DFT results

TlAuI4 (P2_1/c), two-dimensional (2D) nanosheet, thickness of 2 layers | rev-vdW-DF2 | mean distance to the nearest neighbour 2.812 Å | height between the outermost atoms 10.35 Å | mean spacing of the layers 6.518 Å
cementite-type Pd3P, (010) surface, film thickness 11.1 Å | GGA-PBEsol | mean distance to the nearest neighbour 2.305 Å | distance between the film's outermost nuclei 9.879 Å | shortest distance between two atoms 2.279 Å
In5AlAs6 (Cm), (010) surface, film thickness 19.1 Å | GGA-PBEsol | mean distance to the nearest neighbour 2.560 Å | distance between the film's outermost nuclei 17.70 Å | shortest distance between two atoms 2.464 Å
BaSr4O5 (Immm), (010) surface, 7.8 Å film | GGA-PBEsol | mean distance to the nearest neighbour 2.529 Å | distance between the film's outermost nuclei 5.370 Å | shortest distance between two atoms 2.480 Å
Zn4S3Se (P3m1), (11-20) surface, 9.5 Å film | LDA | mean distance to the nearest neighbour 2.273 Å | distance between the film's outermost nuclei 8.236 Å | shortest distance between two atoms 2.211 Å
epsilon-TaN (P-62m), (10-10) surface, film thickness 12.0 Å | GGA-PBEsol | mean distance to the nearest neighbour 2.075 Å | distance between the film's outermost nuclei 10.12 Å | shortest distance between two atoms 2.039 Å
ordered Ga0.8Al0.2Bi (Imm2), (100) surface, film thickness 6.7 Å | GGA-PBEsol | mean distance to the nearest neighbour 2.739 Å | distance between the film's outermost nuclei 5.044 Å | shortest distance between two atoms 2.733 Å
GaAlSb2 (R3m), (11-20) surface, 8.7 Å film | GGA-PBEsol | mean distance to the nearest neighbour 2.648 Å | distance between the film's outermost nuclei 7.182 Å | shortest distance between two atoms 2.629 Å
YScIn2N4 (R-3m), (11-20) surface, 6.7 Å film | GGA-PBEsol | mean distance to the nearest neighbour 2.166 Å | distance between the film's outermost nuclei 5.125 Å | shortest distance between two atoms 2.065 Å
PtAs2 (P-3m1), (10-11) surface, 10.5 Å film | GGA-PBE | mean distance to the nearest neighbour 2.498 Å | distance between the film's outermost nuclei 7.980 Å | shortest distance between two atoms 2.462 Å
VBiC2 (P3m1), two-dimensional (2D) nanosheet, number of layers: 1 | PBE+D3(BJ) | mean distance to the nearest neighbour 2.100 Å | height between the outermost atoms 8.625 Å | lattice constant a 3.464 Å
zinc-blende BP (F-43m), (110) surface, film thickness 4.8 Å | GGA-PBEsol | mean distance to the nearest neighbour 1.922 Å | distance between the film's outermost nuclei 3.530 Å | shortest distance between two atoms 1.914 Å